Calculated properties

Task: estimate the r²SCAN result for tetragonal CsN3.
Answer: volume 21.8 Å³ per atom

Task: estimate the r2SCAN+rVV10 result for Cs3Ge3SbCl12 in R3m.
Answer: energy above competing phases 27 meV/atom

Q: What does r2SCAN+U give for FeMnO3 in P-1, #2?
A: The volume is 10.2 Å³ per atom.

Task: estimate the GGA-PBE result for Ga4ZnCa in P-6m2, #187.
Answer: net magnetic moment 0.00 μB per atom

Q: What does HSE give for NbAgCs2Te4 in Fddd, #70?
A: The calculated band gap is 1.90 eV.

Task: estimate the r²SCAN result for AlAgMg in Pnma, #62.
Answer: width of the hyperbolic range of photon energy 0.00 eV, chroma C* 8, lightness L* 84, redness a* -2, yellowness b* -7 and least plasma energy over polarisations 5.44 eV

Q: What does HSE give for GaLiN in P-3m1, #164?
A: The volume is 10.6 Å³ per atom.

Q: What does GW (G₀W₀@r2SCAN) give for WBa3O5Cl2 in Imm2, #44?
A: The calculated band gap is 5.54 eV.

Q: What does HSE give for TlRb2I3 in P-3m1, #164?
A: The calculated least direct gap is 3.89 eV.

Q: What does a calculation of effective masses (r2SCAN on HSE06+D3's structure, without spin-orbit coupling) give for In3AsSe2S in Pmn21?
A: The hole mass in the lightest direction is 0.30 mₑ, the hole mass in the heaviest direction is 2.29 mₑ, the holes' distance to the next band at their edge is 0.36 eV, the electrons' least distance to the next band, among the states near their edge is 0.60 eV and the holes' least distance to the next band, among the states near their edge is 0.07 eV.

Task: estimate the r2SCAN+rVV10 result for SnBaLi2S4 in I-42m, #121.
Answer: shear modulus 21.7 GPa and Young's modulus 55.7 GPa

Task: estimate the r2SCAN, for the best-conducting or the mean polarisation result for LiCs3O in P63/mcm, #193.
Answer: photon energy at which transitions between bands give an ε2 of 1 for the best-conducting or the mean polarisation 0.43 eV and energy of the lowest plasmon for the best-conducting or the mean polarisation 1.83 eV

Task: estimate the r²SCAN result for Pd5SnP in P4/mmm.
Answer: volume 15.6 Å³ per atom

Task: estimate the r2SCAN+rVV10 result for SnRbCl3 in P21/c, #14.
Answer: volume 30.7 Å³ per atom

Task: estimate the GGA-PBEsol result for AuAg in P4/nmm, #129.
Answer: resistivity at 300 K of a square wire 8 nm wide 10.3 μΩ cm

Task: estimate the GGA-PBEsol result for NbNiP8 in P-31c.
Answer: volume 14.8 Å³ per atom